Calculated properties

With r2SCAN, we obtain for a Zn atom (bonded to 5 O; to 4 O without the defect; 3.23 Å from the defect) at an O vacancy (charge 0; the missing O was bonded to 1 In, 1 Ga and 1 Zn; nearest metals Zn at 2.2 Å, In at 2.2 Å, Ga at 2.6 Å, Zn at 3.2 Å and Zn at 3.3 Å) in InGaZnO₄ (amorphous, low density, 5.53 g/cm³) (remark: such values missed their lab check; a learned potential made the glass; it may ionize in a larger cell; the sign means little, as η is near 1) a ⁶⁷Zn quadrupolar coupling constant C_Q of 21.8 MHz and an asymmetry parameter of the nuclear quadrupole interaction of 0.93. With r2SCAN, we obtain for a Zn atom (with a share of the trapped electrons; neighbours O at 1.95, 2.04 and 2.11 Å; nearest metal Zn at 2.48 Å; 1.89 Å from the defect) at an O vacancy holding one H (charge -1; as H on metal; the missing O was bonded to 1 In and 3 Zn; nearest metals Zn at 1.9 Å, Zn at 2.0 Å, Zn at 2.1 Å, In at 2.1 Å and Zn at 3.0 Å) in indium zinc oxide (amorphous, 1 In per 3 Zn) (remark: such values missed their lab check; a learned potential made the glass; it may ionize in a larger cell; metals trap two of the electrons, and in HSE06 such forms are almost never as stable as charge +1) a ⁶⁷Zn quadrupolar coupling constant C_Q of 14.5 MHz and an asymmetry parameter of the nuclear quadrupole interaction of 0.68.